Simulation summary

Pd₄AgSn [C2/m, no. 12] by r²SCAN+D3(BJ) → DOS within ~0.2 eV of E_F 0.370 states/eV per atom
Au₃Ag₅ [I-4m2, no. 119], (1 0 0) facet, 6.1 Å film by r²SCAN → DOS within ~0.2 eV of E_F 0.329 states/eV per atom
Hf4C3 [R-3m], (11-20) surface, 4.9 Å film by r²SCAN+SOC → DOS within ~0.2 eV of E_F 0.562 states/eV per atom
Hf₃Si, thin (111)-oriented layer, about 7 Å thick by r²SCAN → DOS within ~0.2 eV of E_F 1.135 states/eV per atom
Ti₃CoPd₂ [P4/mmm, no. 123] by r²SCAN (remark: doubtful: it relaxed to a cell whose proportions differ from the given one's by over 8%) → DOS within ~0.2 eV of E_F 0.857 states/eV per atom, spin polarisation near the Fermi level 26.89 %, maximum local spin moment 1.458 Bohr magnetons
TaW₅Mo₆ [Immm, no. 71], (0 0 1) facet, 20.1 Å film by r²SCAN+SOC (remark: doubtful) → DOS within ~0.2 eV of E_F 0.550 states/eV per atom
Hf2TiTe6 [R-3], sheet, 2 layers by GGA-PBEsol (remark: doubtful: the k-mesh, or the interpolation on it, may be too coarse) → DOS within ~0.2 eV of E_F 0.387 states/eV per atom
Ti3AlO [Cmcm], (110) surface, 5.8 Å film by GGA-PBEsol → DOS within ~0.2 eV of E_F 1.092 states/eV per atom
TaNbNi₂Al₄ [Cm, no. 8], (0 1 0) facet, 9.4 Å film by r²SCAN → DOS within ~0.2 eV of E_F 0.677 states/eV per atom
Rh₂NiGe [Fm-3m, no. 225], (1 1 0) facet, 6.2 Å film by GGA-PBEsol → DOS within ~0.2 eV of E_F 1.159 states/eV per atom, spin polarisation near the Fermi level -33.27 %, maximum local spin moment 0.722 Bohr magnetons
FeCo5Ni12 [Cmmm], (100) surface, 10.4 Å film by HSE → DOS within ~0.2 eV of E_F 0.210 states/eV per atom, spin polarisation near the Fermi level 27.94 %, maximum local spin moment 3.364 Bohr magnetons
EuAu₂Ge₂ [I4/mmm, no. 139], (1 0 0) facet, 8.8 Å film by HISS (remark: doubtful) → DOS within ~0.2 eV of E_F 0.311 states/eV per atom